Simulation summary

crystal & case & functional & result \\
\hline
the transition state of the gas-phase reaction Hf(MeCp)2(CH3)2 + cyclo[NHSiH2NHSiH2] → Hf(NHSiH2NHSiH2(cyclo[C(CH3)CHCHCHCH]))(MeCp)(CH3)2 & singlet path; second reactant: a molecular model of a silazane ring of two Si; surface modeled: silicon nitride & ωB97X-D3(BJ) & absolute value of the imaginary frequency 122 1/cm; Hirshfeld group charge Q of the atoms originating from the first reactant 0.17 e \\
transition state of the gas-phase oxygen transfer Rh(acac)(cod) + N2O → RhO(acac)(cod) + N2 & triplet path; acac: acetylacetonate, cod: 1,5-cyclooctadiene & ωB97X-D3(BJ) & absolute value of the imaginary frequency 581 1/cm; Hirshfeld group charge Q of the atoms originating from the first reactant 0.41 e; net spin population (α − β) on the first reactant moiety 0.79 \\
gas-phase TS for protolytic formation of SiHI2SCH3 from SiH2I2 and CH3SH with release of H2 & singlet pathway & ωB97X-D3(BJ) & absolute value of the imaginary frequency 1390 1/cm; silicon–hydrogen interatomic distance for the additional bond joining the reactants 1.98 angstrom; Mayer bond order of the extra silicon–hydrogen bond connecting the two reactant fragments 0.13; Hirshfeld group charge Q of the atoms originating from the first reactant -0.23 e \\
transition state of the gas-phase ligand exchange SiH2(CH2CH3)(N(CH3)2) + Zn(C2H5)2 → SiH(CH2CH3)2(N(CH3)2) + ZnH(C2H5) & singlet pathway & ωB97X-D3(BJ) & absolute value of the imaginary frequency 249 1/cm; silicon–zinc interatomic distance for the additional bond joining the reactants 2.45 angstrom; Mayer bond order of the extra silicon–zinc bond connecting the two reactant fragments 0.23; nitrogen–zinc interatomic distance for the additional bond joining the reactants 2.12 angstrom; Mayer bond order of the extra nitrogen–zinc bond connecting the two reactant fragments 0.35; Hirshfeld group charge Q of the atoms originating from the first reactant -0.05 e \\